AuCoS2 (space group P2/c), mercury incorporated on the gold sublattice, 1 in every 8 substituted | WC (remark: doubtful: it includes the strain energy of another functional's geometry) | substitution energy E_sub -0.56 eV
Sn2HfF8, gallium incorporated on the tin sublattice in a sheet, 1 in every 8 substituted | DFT-HSE06 | substitution energy E_sub 1.01 eV
Zr2TaC2N (space group P3m1), boron incorporated on the carbon sublattice (next to 3 Ta and 3 Zr), 1 in every 8 substituted | SCAN+rVV10 (remark: doubtful: it includes the strain energy of another functional's geometry) | substitution energy E_sub 0.46 eV
defect chalcopyrite cadmium aluminum selenide (space group I-4), magnesium incorporated on the aluminum sublattice (site 1 of 2), 1 in every 10 substituted | PET-MAD-S 1.6+D3(BJ) (machine-learned potential) | substitution energy E_sub 0.21 eV
CaNbIr2Al (space group I-4m2), Sn substituting for Al, 1 in 5 | DFT-PBEsol | substitution energy E_sub 0.85 eV
Y2Ir4NiGa3 (space group C222), aluminum incorporated on the gallium sublattice (4-fold site), 1 in every 9 substituted | DFT-r2SCAN | substitution energy E_sub -0.49 eV
VIr3 (space group Pm-3m), Sn substituting for V, 1 in 8 | DFT-HSE06 (remark: doubtful: it includes the strain energy of another functional's geometry) | substitution energy E_sub 1.53 eV
CaAuP (space group P63/mmc), tin incorporated on the phosphorus sublattice, 1 in every 8 substituted | MS2 (remark: doubtful) | substitution energy E_sub 0.83 eV
PbCdSeTe (space group R3m), sulfur incorporated on the tellurium sublattice, 1 in every 7 substituted | revTPSS (remark: doubtful: it includes the strain energy of another functional's geometry) | substitution energy E_sub -0.15 eV
AgBiSBr2 (space group Cmcm), As substituting for S, 1 in 6 | rVV10 (remark: doubtful) | substitution energy E_sub 1.36 eV
MgHf2Zr (space group P4mm), calcium incorporated on the magnesium sublattice, 1 in every 9 substituted | r²SCAN+SOC (remark: doubtful: it includes the strain energy of another functional's geometry) | substitution energy E_sub 0.95 eV
HfS3 (hafnium trisulfide) (space group P21/m), cobalt incorporated on the sulfur sublattice (site 1 of 3), 1 in every 24 substituted | HSE06+D3(BJ) (remark: doubtful: it includes the strain energy of another functional's geometry) | substitution energy E_sub 1.62 eV
ScIn2AlN4 (space group Amm2), cadmium incorporated on the scandium sublattice, 1 in every 4 substituted | r²SCAN+D3(BJ) | substitution energy E_sub 6.12 eV
Sc12ZnIn3 (space group P4/mmm), magnesium incorporated on the indium sublattice (site 2 of 2), 1 in every 6 substituted | PET-OMat-S (machine-learned potential) | substitution energy E_sub 1.37 eV
Hf2InN (space group R-3m), boron incorporated on the nitrogen sublattice, 1 in every 7 substituted | SCAN+rVV10 (remark: doubtful: it includes the strain energy of another functional's geometry) | substitution energy E_sub 1.76 eV
KCuZrSe3 (space group Cmcm), Bi substituting for Se (3-fold site), 1 in 18 | DFT (LDA) (remark: doubtful: it includes the strain energy of another functional's geometry) | substitution energy E_sub 2.63 eV
Y8GaSe4S3 (space group R-3m), chlorine incorporated on the selenium sublattice (site 2 of 2), 1 in every 8 substituted | PET-MAD-S 1.6 (machine-learned potential) | substitution energy E_sub 0.89 eV
Pt3TeSe5, bismuth incorporated on the tellurium sublattice in a sheet, 1 in every 4 substituted | vdW-DF3-opt2 (remark: doubtful: it includes the strain energy of another functional's geometry) | substitution energy E_sub 0.81 eV
L12 FePt3 (space group Pm-3m), Si substituting for Fe, 1 in 8 | DFT-PBEsol (remark: not the ground state) | substitution energy E_sub -0.65 eV
Cu2GeSe3 (copper germanium selenide) (space group P31m), aluminum incorporated on the germanium sublattice, 1 in every 6 substituted | rMS-RPBEl (remark: doubtful: it includes the strain energy of another functional's geometry) | substitution energy E_sub -2.01 eV
CoZnSb (space group F-43m), tin incorporated on the antimony sublattice, 1 in every 8 substituted | DFT-PBEsol | substitution energy E_sub 0.19 eV
CdGa4Sb4Se (space group Cm), tellurium incorporated on the antimony sublattice (site 2 of 4), 1 in every 12 substituted | GAM (remark: doubtful) | substitution energy E_sub 0.09 eV
B2 IrAl, zirconium incorporated on the iridium sublattice, 1 in every 16 substituted | DFT-r2SCAN | substitution energy E_sub 3.27 eV
MgRh4Zn2Ge (space group P4/mmm), gold incorporated on the zinc sublattice (site 2 of 2), 1 in every 8 substituted | DFT-PBEsol | substitution energy E_sub 1.18 eV
Sr2AuCu (space group P21/m), lanthanum incorporated on the strontium sublattice (next to 3 Au and 4 Cu), 1 in every 16 substituted | BEEF-vdW (remark: doubtful: it includes the strain energy of another functional's geometry) | substitution energy E_sub 0.08 eV
TiAl2 (space group I41/amd), Mg substituting for Al (next to 8 Al and 4 Ti), 1 in 16 | DFT-PBEsol | substitution energy E_sub 0.90 eV
Au3Sb2 (space group Ibam), Ga substituting for Sb, 1 in 12 | DFT-PBEsol | substitution energy E_sub -0.34 eV
AgHg2GaTe4 (space group I-42m), copper incorporated on the mercury sublattice, 1 in every 8 substituted | BEEF-vdW (remark: doubtful: it includes the strain energy of another functional's geometry) | substitution energy E_sub 0.19 eV
SnSi5 (space group P3m1), boron incorporated on the silicon sublattice (site 1 of 10), 1 in every 30 substituted | PET-OMAD-S (machine-learned potential) | substitution energy E_sub 0.30 eV
Ca3Cu8Ga3 (space group P-1), yttrium incorporated on the calcium sublattice (15-fold site), 1 in every 6 substituted | DFT-HSE06 | substitution energy E_sub -0.82 eV
MgCd3Hg4Te8 (space group Pm), Zn substituting for Hg (site 1 of 4), 1 in 8 | DFT-HSE06 | substitution energy E_sub -0.61 eV
Ca2PdNi3As4 (space group P-4m2), In substituting for Pd, 1 in 4 | mBEEF (remark: doubtful: it includes the strain energy of another functional's geometry) | substitution energy E_sub 1.44 eV